## gas-phase dissociative electron attachment e⁻ + GaH(OtBu) → GaH⁻ + OtBu
CCSD(T)//ωB97X-D3(BJ) results
remark: not checked against measurements
E_th (thermochemical, 0 K): 2.37 eV

## surface reaction CH₃C(O)O_ads → CH₃CO_ads + O_ads on single-crystal Cu(111)
harmonic transition-state theory on optB88-vdW//rev-vdW-DF2 results
remark: the same calculation in rev-vdW-DF2 missed its lab check on barriers
log10(k_1/s⁻¹), forward step, T = 200 °C: -6.7
log10(k_1/s⁻¹), forward step, T = 300 °C: -3.4
log10(k_1/s⁻¹), forward step, T = 400 °C: -1.1
base-10 logarithm of the per-site reverse rate constant in s⁻¹ at 300 °C and unit coverages: 10.2

## amorphous In-Ga-Zn-O (In:Ga:Zn = 2:2:1), O atom (bonded to 2 In, 1 Ga and 1 Zn; to 1 In, 1 Ga and 1 Zn without the defect; 2.55 Å from the defect) at interstitial H (charge -1; as H on metal; nearest metals In at 1.9 Å, In at 2.0 Å, Zn at 2.5 Å, Ga at 2.7 Å and Zn at 3.1 Å)
LAK on r²SCAN geometries results
remark: such values missed their lab check; a learned potential made the glass; usually not the lowest form at this charge; includes a lasting rearrangement of the glass
C_Q (e²qQ/h) of ¹⁷O: -2.26 MHz

## CoCl₂ adsorbed on the Co (0001) facet
RPBE//rev-vdW-DF2 results
remark: the same calculation in rev-vdW-DF2 missed its lab check on binding energies
ΔG_ads (harmonic approximation, 200 °C, 10 Pa): -0.69 eV
ΔG_ads (harmonic approximation, 300 °C, 10 Pa): -0.43 eV
ΔG_ads (harmonic approximation, 400 °C, 10 Pa): -0.17 eV

## fluorinated α-Al2O3(0001), with 15.3 F per nm², top Al atom (originally bonded to 3 O and 3 F) carrying 1 CH3 (the surface has 1 F fewer), 1.37 nm² cell
r²SCAN+rVV10 results
Bader partial charge on the aluminum atom: 2.58 e
Σq_Bader over the ligands: -0.76 e
outward displacement of the Al atom: 0.06 Å
shortest Al–surface bond length: 1.77 Å
residual coordination number of the Al atom to the surface: 5

## gas-phase EI fragmentation Al(O)H + e⁻ → [AlH]⁺ + O + 2e⁻
PBE0-D3(BJ)//ωB97X-D3(BJ) results
remark: not checked against measurements
E_th (thermochemical, 0 K): 13.15 eV

## ruthenium (P6₃/mmc, No. 194), Sb_Ru at the (0001) I1 stacking fault
r²SCAN results
remark: this method missed its lab check; the reference site may not be converged
Δγ per 1% of sites (dilute random solution estimate): -24.7 mJ/m²

## the gas-phase reaction Bi(OEt)3 + H2O → Bi(OH)(OEt)2 + EtOH
CCSD(T)//PBE0-D3(BJ) results
remark: not checked against measurements; the barrier from the reactants' complex may be much higher
single-step enthalpy barrier at 298 K from separated reactants: 18.6 kJ/mol

## underdense amorphous InGaZnO₄ of density 5.24 g/cm³, O atom (bonded to 1 In and 2 Ga; 2.79 Å from the defect) at an O vacancy holding one H (charge -1; as H on metal; the missing O was bonded to 2 Ga and 1 Zn; nearest metals Ga at 1.8 Å, Zn at 2.0 Å, Ga at 2.8 Å, Zn at 3.1 Å and Zn at 3.6 Å)
r²SCAN results
remark: not checked against measurements; a learned potential made the glass; it may ionize in a larger cell; metals trap two of the electrons, and in HSE06 such forms are almost never as stable as charge +1; without the cell's charged background, about 0.2 eV higher per unit of positive charge; with the core hole its sign may differ
initial-state O 1s core-level binding energy shift relative to the O average in the defect-free film: 0.03 eV
ΔE_B(O 1s, initial state) with respect to the same site in the defect-free cell: 0.05 eV

## β-Ga2O3 (C2/m), N on O's site, on the O site with 4 Ga neighbours at a mean 2.01 Å, net spin 1 μB at charge 0 and 0 μB at charge -1, in a metastable form at charge 0
HSE results
(-/0) level relative to the valence band maximum: 1.70 eV
(-/0) level's depth below the conduction band minimum: 2.51 eV
expt.: Ga2O3 (β, C2/m): defect level above the valence band = 0.165 eV (film, for N, acceptor)

## otherwise Cl-covered Si(001) with a (2×1) reconstruction, reaction PH3(g) → PH2* + H* (dissociative adsorption) at the two atoms of one dimer (bare Si and bare Si), 2.36 nm² cell
r²SCAN+rVV10 results
difference in zero-point energy between the transition state and the adsorbed state: -0.10 eV
zero-point vibrational energy (ZPVE) correction to the TS energy, relative to the separated reactants: 0.01 eV
ΔE_ZPE of adsorption, prior to reaction: 0.11 eV
ZPE contribution to the overall reaction energy, from the separated reactants to the product: 0.07 eV

## hydrogenated amorphous silicon carbonitride (a-SiCN:H, 39 at.% H, Si₃₆N₂₂C₂₈H₅₄ cell), one NH3 molecule, at one cell's lowest site, centred 2 Å from the nearest atom of the undisturbed glass, closest contact N to H 1.90 Å, at rest
r²SCAN+rVV10 results
remark: the glass is a bond-switching model
highest harmonic frequency from the guest-only partial Hessian: 3540 cm-1
2nd highest guest harmonic frequency in the frozen-host approximation: 3540 cm-1
3rd highest harmonic frequency from the guest-only partial Hessian: 3420 cm-1
4th highest guest harmonic frequency in the frozen-host approximation: 1640 cm-1
5th highest guest harmonic frequency in the frozen-host approximation: 1630 cm-1
6th highest guest harmonic frequency in the frozen-host approximation: 1100 cm-1

## SiO2 (P3121), α-quartz structure, in tension along [2-1-10], other stresses relaxed
r²SCAN results
remark: past the first instability in r2SCAN
true stress in tension at 35% strain: 47.5 GPa
true stress in tension at 36.2% strain: 48.8 GPa

## aqueous conversion of [Sc(HO2)(H2O)5]²⁺ (distorted pentagonal bipyramidal, singlet, ligand bound by 1 O and 1 OH, protonated at coordinated O) to [Sc(HO2)(H2O)6]²⁺ (dodecahedral, singlet, ligand bound by 1 O and 1 OH, protonated at coordinated O), balanced by liquid water; ligand, in any protonation state: peroxide
PBE0-D3(BJ)/SMD//B3LYP-D4 with no outer waters results
remark: not checked against measurements
ΔG° at 25 °C: 19.3 kJ/mol

## wurtzite AlN (P63mc), V on Al's site, neutral, 2 unpaired electrons, 1e20 defects/cm³, averaged over directions
PBEsol (partly with r²SCAN force constants) + T-matrix and Boltzmann transport results
remark: the same calculation in r2SCAN missed its lab check; leaves out scattering by the defect's spin or reorientation
lattice thermal conductivity κ_L at 300 K in the mass-only approximation for defect scattering: 225 W/(m K)
phonon thermal conductivity at 300 K with defect-induced force-constant changes but no mass difference: 219 W/(m K)

## the reaction Mo(CO)6* → Mo(CO)5* + CO* on Si-terminated tetragonal MoSi2(112) precovered with 15.7 Si per nm², 1.65 nm² cell
rev-vdW-DF2 results
remark: this method missed its lab check on clean surfaces' barriers; the surface itself rearranges; the layer rearranges into a lower form than its reference; the barrier may be far too high, as the path may not begin at the reactant's lowest pose; the search may have missed a lower arrangement of the layer; the layer is metastable; the barrier may be far too high, as the top wasn't joined to the reactant; no saddle, as the path falls straight to the products
energy of the highest point on the proposed path relative to the adsorbed reactant: 0.58 eV
energy at the proposed path's maximum minus that of the non-interacting adsorbed products: 0.91 eV